Relaxed structures from a DFT study of Zn on Si's site in SiGe (F-43m)

They can include metastable forms and reference structures, such as a clean host or a free molecule. Learned potentials proposed many of the starting structures, and made any amorphous part.

A periodic cell (Ge108Si107Zn, charge -1, net moment 1 μB), relaxed in HSE06:
216
Lattice="-0.0001 0 -16.6403 16.6402 0 0.0001 0 -16.6402 0" pbc="T T T"
Ge 2.778 -13.861 -16.635
Ge 8.32 -13.869 -16.638
Ge 5.55 -11.089 -16.638
Ge 8.329 -8.324 -16.638
Ge 2.783 -2.769 -16.631
Ge 5.532 -0.007 -16.634
Si 6.928 -15.26 -15.257
Si 12.487 -15.257 -15.259
Si 4.162 -12.475 -15.252
Si 9.71 -12.483 -15.254
Si 15.256 -12.482 -15.256
Si 1.388 -9.705 -15.254
Si 6.939 -9.706 -15.251
Si 12.483 -9.706 -15.255
Si 9.712 -6.931 -15.254
Si 15.263 -6.924 -15.263
Si 1.428 -4.17 -15.254
Si 12.493 -4.152 -15.264
Si 9.708 -1.387 -15.255
Si 15.286 -1.374 -15.285
Si 1.381 -15.241 -15.247
Si 4.165 -6.936 -15.249
Si 6.933 -4.163 -15.25
Si 4.17 -1.425 -15.244
Ge 0.007 -13.852 -13.855
Ge 5.546 -13.869 -13.867
Ge 11.098 -13.871 -13.869
Ge 2.776 -11.089 -13.864
Ge 8.323 -11.097 -13.866
Ge 13.869 -11.093 -13.869
Ge 0.001 -8.316 -13.869
Ge 5.55 -8.322 -13.863
Ge 11.097 -8.319 -13.868
Ge 2.772 -5.563 -13.853
Ge 8.324 -5.546 -13.867
Ge 13.873 -5.542 -13.873
Ge 0.018 -2.775 -13.891
Ge 11.099 -2.774 -13.872
Ge 2.78 -0.007 -13.882
Ge 8.32 -0.001 -13.867
Ge 13.879 -0.007 -13.879
Ge 5.565 -2.769 -13.848
Si 4.157 -15.26 -12.485
Si 9.708 -15.256 -12.482
Si 15.259 -15.256 -12.487
Si 1.39 -12.47 -12.471
Si 6.934 -12.483 -12.48
Si 12.483 -12.483 -12.483
Si 4.163 -9.706 -12.475
Si 9.709 -9.707 -12.481
Si 15.255 -9.706 -12.483
Si 1.391 -6.944 -12.469
Si 6.935 -6.932 -12.478
Si 12.485 -6.931 -12.485
Si 4.164 -4.164 -12.481
Si 9.711 -4.16 -12.481
Si 15.264 -4.152 -12.493
Si 1.39 -1.387 -12.49
Si 6.946 -1.39 -12.467
Si 12.485 -1.387 -12.485
Ge 2.775 -13.869 -11.094
Ge 8.321 -13.869 -11.093
Ge 13.869 -13.871 -11.098
Ge -0.001 -11.09 -11.091
Ge 5.548 -11.097 -11.091
Ge 11.095 -11.095 -11.095
Ge 2.775 -8.324 -11.084
Ge 8.321 -8.321 -11.093
Ge 13.868 -8.319 -11.097
Ge 0.002 -5.544 -11.098
Ge 5.547 -5.546 -11.09
Ge 11.096 -5.547 -11.096
Ge 2.774 -2.774 -11.097
Ge 8.327 -2.775 -11.087
Ge 13.872 -2.774 -11.099
Ge 0.004 -0.004 -11.097
Ge 5.547 -0.001 -11.094
Ge 11.095 -0.001 -11.095
Si 1.387 -15.255 -9.707
Si 6.932 -15.256 -9.705
Si 12.482 -15.256 -9.709
Si 4.16 -12.483 -9.704
Si 9.707 -12.482 -9.707
Si 15.254 -12.483 -9.71
Si 1.387 -9.709 -9.707
Si 6.933 -9.707 -9.705
Si 12.481 -9.707 -9.709
Si 4.16 -6.931 -9.702
Si 9.707 -6.933 -9.707
Si 15.254 -6.931 -9.712
Si 1.387 -4.158 -9.707
Si 6.933 -4.16 -9.703
Si 12.481 -4.16 -9.711
Si 4.158 -1.387 -9.706
Si 9.707 -1.388 -9.707
Si 15.255 -1.387 -9.708
Ge 5.545 -13.871 -8.316
Ge 11.093 -13.869 -8.321
Ge 16.638 -13.869 -8.32
Ge 2.774 -11.09 -8.323
Ge 8.319 -11.095 -8.319
Ge 13.866 -11.097 -8.323
Ge 5.546 -8.319 -8.317
Ge 11.093 -8.321 -8.321
Ge 16.638 -8.325 -8.329
Ge 2.772 -5.544 -8.316
Ge 8.318 -5.547 -8.318
Ge 13.866 -5.546 -8.324
Ge -0.001 -2.774 -8.317
Ge 5.542 -2.774 -8.315
Ge 11.087 -2.775 -8.327
Ge 2.77 -0.004 -8.316
Ge 8.318 -0.001 -8.318
Ge 13.867 -0.001 -8.32
Si 4.154 -15.257 -6.926
Si 9.705 -15.256 -6.932
Si 15.257 -15.259 -6.929
Si 1.383 -12.471 -6.943
Si 6.93 -12.483 -6.93
Si 12.48 -12.483 -6.934
Si 4.158 -9.706 -6.93
Si 9.705 -9.707 -6.933
Si 15.251 -9.706 -6.939
Si 1.383 -6.944 -6.944
Si 6.929 -6.931 -6.929
Si 12.478 -6.932 -6.935
Si 4.15 -4.152 -6.921
Si 9.703 -4.16 -6.933
Si 15.25 -4.164 -6.933
Si 1.383 -1.387 -6.924
Si 6.929 -1.387 -6.929
Si 12.467 -1.39 -6.946
Ge 2.766 -13.852 -5.558
Ge 13.863 -8.322 -5.55
Ge 0.002 -5.564 -5.561
Ge 13.849 -2.769 -5.565
Ge 8.316 -13.871 -5.545
Ge 13.867 -13.869 -5.546
Ge 5.545 -11.094 -5.545
Ge 11.091 -11.097 -5.548
Ge 16.638 -11.089 -5.55
Ge 2.772 -8.316 -5.545
Ge 8.317 -8.319 -5.546
Ge 5.541 -5.543 -5.541
Ge 11.09 -5.546 -5.547
Ge 2.756 -2.775 -5.523
Ge 8.315 -2.774 -5.542
Ge 5.535 -0.007 -5.535
Ge 11.094 -0.001 -5.547
Ge 16.633 -0.007 -5.532
Si 6.926 -15.257 -4.154
Si 12.485 -15.26 -4.157
Si 1.391 -15.241 -4.167
Si 4.157 -12.482 -4.157
Si 9.704 -12.483 -4.16
Si 15.252 -12.475 -4.162
Si 1.385 -9.705 -4.16
Si 6.93 -9.706 -4.158
Si 12.475 -9.706 -4.163
Si 4.15 -6.924 -4.15
Si 9.702 -6.931 -4.16
Si 15.249 -6.936 -4.165
Si 1.345 -4.17 -4.16
Si 12.481 -4.163 -4.164
Si 9.706 -1.387 -4.158
Si 15.244 -1.425 -4.17
Si 6.921 -4.152 -4.15
Si 4.128 -1.375 -4.128
Ge 2.761 -16.581 -2.762
Ge 5.558 -13.852 -2.766
Ge 11.094 -13.869 -2.775
Ge 16.635 -13.861 -2.778
Ge 2.772 -11.091 -2.772
Ge 8.323 -11.09 -2.774
Ge 13.864 -11.089 -2.776
Ge 0 -8.316 -2.774
Ge 5.545 -8.316 -2.772
Ge 11.084 -8.324 -2.775
Ge 13.853 -5.563 -2.772
Ge 2.767 -5.526 -2.767
Ge 8.316 -5.544 -2.771
Ge 5.523 -2.775 -2.755
Ge 11.097 -2.774 -2.774
Ge 16.631 -2.769 -2.783
Ge 8.316 -0.004 -2.77
Ge 13.882 -0.007 -2.78
Si 9.707 -15.255 -1.387
Si 4.167 -15.241 -1.391
Si 15.247 -15.241 -1.381
Si 1.387 -12.482 -1.387
Si 6.943 -12.471 -1.383
Si 12.471 -12.471 -1.39
Si 4.16 -9.705 -1.385
Si 9.707 -9.709 -1.387
Si 15.254 -9.705 -1.388
Si 1.387 -6.927 -1.387
Si 6.944 -6.944 -1.383
Si 12.47 -6.944 -1.391
Si 9.707 -4.158 -1.387
Si 15.254 -4.17 -1.428
Zn 1.386 -1.436 -1.386
Si 6.924 -1.387 -1.383
Si 12.49 -1.387 -1.39
Si 4.16 -4.17 -1.345
Ge 0.013 -16.581 -0.012
Ge 13.856 -13.852 -0.007
Ge 0.001 -11.091 -0.001
Ge 11.091 -11.09 0.001
Ge 2.774 -8.316 0
Ge 13.869 -8.316 -0.001
Ge 5.561 -5.563 -0.002
Ge 0.007 -5.526 -0.007
Ge 11.098 -5.544 -0.002
Ge 8.317 -2.774 0.001
Ge 13.891 -2.775 -0.018
Ge 11.097 -0.004 -0.004

A periodic cell (Ge108Si107Zn, charge -2), relaxed in HSE06:
216
Lattice="-0.0001 0 -16.6403 16.6402 0 0.0001 0 -16.6402 0" pbc="T T T"
Si 1.347 -15.257 -15.257
Si 6.922 -15.264 -15.264
Si 12.483 -15.254 -15.254
Si 4.149 -12.492 -15.264
Si 9.705 -12.483 -15.255
Si 15.252 -12.485 -15.254
Si 1.386 -9.708 -15.257
Si 6.931 -9.709 -15.255
Si 12.481 -9.706 -15.255
Si 4.16 -6.93 -15.254
Si 9.707 -6.933 -15.255
Si 15.262 -6.923 -15.264
Si 1.424 -4.158 -15.257
Si 6.928 -4.162 -15.254
Si 12.49 -4.151 -15.264
Si 4.157 -1.426 -15.257
Si 9.706 -1.387 -15.257
Si 15.255 -1.349 -15.257
Ge 0.009 -13.857 -13.857
Ge 5.541 -13.872 -13.872
Ge 11.093 -13.869 -13.87
Ge 2.773 -11.097 -13.87
Ge 8.317 -11.096 -13.869
Ge 13.868 -11.095 -13.87
Ge -0.001 -8.318 -13.87
Ge 5.544 -8.32 -13.87
Ge 11.094 -8.319 -13.869
Ge 2.762 -5.558 -13.857
Ge 8.319 -5.546 -13.87
Ge 13.87 -5.543 -13.872
Ge 0.003 -2.77 -13.893
Ge 5.557 -2.764 -13.857
Ge 11.095 -2.774 -13.87
Ge 2.768 -0.005 -13.893
Ge 8.316 -0.001 -13.87
Ge 13.855 -0.011 -13.857
Si 4.149 -15.264 -12.492
Si 9.705 -15.255 -12.483
Si 15.252 -15.253 -12.485
Si 1.383 -12.471 -12.472
Si 6.929 -12.485 -12.485
Si 12.48 -12.482 -12.482
Si 4.159 -9.709 -12.483
Si 9.706 -9.708 -12.482
Si 15.253 -9.706 -12.483
Si 1.389 -6.944 -12.472
Si 6.931 -6.933 -12.482
Si 12.483 -6.931 -12.485
Si 4.16 -4.162 -12.485
Si 9.707 -4.16 -12.483
Si 15.262 -4.151 -12.492
Si 1.386 -1.387 -12.494
Si 6.942 -1.391 -12.471
Si 12.47 -1.384 -12.471
Ge 2.773 -13.87 -11.097
Ge 8.318 -13.868 -11.096
Ge 13.868 -13.869 -11.095
Ge -0.001 -11.089 -11.089
Ge 5.545 -11.096 -11.096
Ge 11.093 -11.095 -11.095
Ge 2.772 -8.326 -11.089
Ge 8.318 -8.32 -11.095
Ge 13.867 -8.319 -11.096
Ge -0.001 -5.545 -11.097
Ge 5.544 -5.546 -11.095
Ge 11.094 -5.547 -11.096
Ge 2.771 -2.772 -11.1
Ge 8.324 -2.774 -11.089
Ge 13.868 -2.774 -11.097
Ge 0.001 -0.003 -11.1
Ge 5.544 -0.001 -11.097
Ge 11.087 -0.001 -11.089
Si 1.386 -15.257 -9.708
Si 6.931 -15.255 -9.709
Si 12.481 -15.255 -9.707
Si 4.159 -12.483 -9.709
Si 9.706 -12.482 -9.708
Si 15.253 -12.483 -9.707
Si 1.386 -9.708 -9.708
Si 6.931 -9.708 -9.708
Si 12.48 -9.708 -9.708
Si 4.159 -6.933 -9.707
Si 9.706 -6.933 -9.708
Si 15.253 -6.933 -9.709
Si 1.386 -4.159 -9.708
Si 6.931 -4.16 -9.707
Si 12.481 -4.16 -9.709
Si 4.157 -1.388 -9.708
Si 9.706 -1.388 -9.708
Si 15.255 -1.388 -9.708
Ge -0.001 -13.87 -8.318
Ge 5.544 -13.869 -8.32
Ge 11.094 -13.868 -8.319
Ge 2.773 -11.089 -8.326
Ge 8.318 -11.095 -8.32
Ge 13.867 -11.096 -8.319
Ge -0.001 -8.326 -8.326
Ge 5.545 -8.319 -8.319
Ge 11.093 -8.32 -8.32
Ge 2.773 -5.545 -8.318
Ge 8.318 -5.547 -8.319
Ge 13.868 -5.546 -8.32
Ge 0.001 -2.772 -8.316
Ge 5.544 -2.774 -8.318
Ge 11.087 -2.774 -8.326
Ge 2.771 -0.003 -8.316
Ge 8.324 -0.001 -8.326
Ge 13.868 -0.001 -8.318
Si 4.16 -15.254 -6.93
Si 9.707 -15.255 -6.933
Si 15.262 -15.264 -6.924
Si 1.389 -12.471 -6.944
Si 6.931 -12.482 -6.933
Si 12.483 -12.485 -6.931
Si 4.159 -9.706 -6.933
Si 9.706 -9.708 -6.933
Si 15.253 -9.709 -6.933
Si 1.383 -6.944 -6.944
Si 6.929 -6.931 -6.931
Si 12.48 -6.933 -6.933
Si 4.149 -4.151 -6.924
Si 9.705 -4.16 -6.933
Si 15.252 -4.162 -6.93
Si 1.386 -1.387 -6.921
Si 6.942 -1.384 -6.944
Si 12.47 -1.391 -6.944
Ge 2.762 -13.857 -5.559
Ge 0.009 -5.558 -5.559
Ge 13.855 -2.764 -5.559
Ge 5.557 -0.011 -5.559
Ge 8.319 -13.869 -5.546
Ge 13.87 -13.872 -5.543
Ge -0.001 -11.097 -5.546
Ge 5.544 -11.095 -5.546
Ge 11.094 -11.096 -5.547
Ge 2.773 -8.318 -5.546
Ge 8.318 -8.319 -5.547
Ge 13.868 -8.32 -5.546
Ge 5.541 -5.543 -5.543
Ge 11.093 -5.546 -5.546
Ge 2.768 -2.77 -5.523
Ge 8.316 -2.774 -5.545
Ge 0.003 -0.005 -5.523
Ge 11.095 -0.001 -5.545
Si 1.424 -15.257 -4.159
Si 6.928 -15.254 -4.162
Si 12.49 -15.264 -4.151
Si 4.16 -12.485 -4.162
Si 9.707 -12.483 -4.16
Si 15.262 -12.492 -4.151
Si 1.386 -9.708 -4.159
Si 6.931 -9.706 -4.16
Si 12.481 -9.709 -4.16
Si 4.149 -6.923 -4.151
Si 9.705 -6.933 -4.16
Si 15.252 -6.93 -4.162
Si 1.347 -4.159 -4.159
Si 6.922 -4.151 -4.151
Si 12.484 -4.162 -4.162
Si 9.706 -1.387 -4.159
Si 15.255 -1.426 -4.159
Si 4.157 -1.349 -4.159
Ge 0.003 -13.893 -2.77
Ge 5.557 -13.857 -2.764
Ge 11.095 -13.87 -2.775
Ge 2.771 -11.1 -2.773
Ge 8.325 -11.089 -2.774
Ge 13.868 -11.097 -2.775
Ge 0.001 -8.316 -2.773
Ge 5.544 -8.318 -2.775
Ge 11.087 -8.326 -2.774
Ge 13.855 -5.558 -2.764
Ge 2.768 -5.523 -2.77
Ge 8.316 -5.545 -2.775
Ge 0.006 -2.767 -2.767
Ge 5.521 -2.77 -2.77
Ge 11.098 -2.772 -2.772
Ge 2.765 -0.008 -2.767
Ge 8.314 -0.003 -2.772
Ge 13.891 -0.005 -2.77
Si 4.157 -15.257 -1.426
Si 9.706 -15.257 -1.388
Si 1.386 -12.494 -1.388
Si 6.942 -12.471 -1.391
Si 12.47 -12.471 -1.384
Si 4.157 -9.708 -1.388
Si 9.706 -9.708 -1.388
Si 15.255 -9.708 -1.388
Si 1.386 -6.921 -1.388
Si 6.942 -6.944 -1.385
Si 12.47 -6.944 -1.391
Si 9.706 -4.159 -1.388
Si 15.255 -4.158 -1.426
Zn 1.386 -1.388 -1.388
Si 6.92 -1.388 -1.388
Si 12.492 -1.388 -1.388
Si 15.255 -15.257 -1.349
Si 4.157 -4.158 -1.349
Ge 2.768 -13.893 -0.005
Ge 8.316 -13.87 -0.001
Ge 13.855 -13.857 -0.011
Ge 0.001 -11.1 -0.003
Ge 5.544 -11.097 -0.001
Ge 11.087 -11.089 -0.001
Ge 2.771 -8.316 -0.003
Ge 8.325 -8.326 -0.001
Ge 13.868 -8.318 -0.001
Ge 5.557 -5.558 -0.011
Ge 0.003 -5.523 -0.005
Ge 11.095 -5.545 -0.001
Ge 2.765 -2.767 -0.008
Ge 8.314 -2.772 -0.003
Ge 13.891 -2.77 -0.005
Ge 0.006 -0.008 -0.008
Ge 5.521 -0.005 -0.005
Ge 11.098 -0.003 -0.003
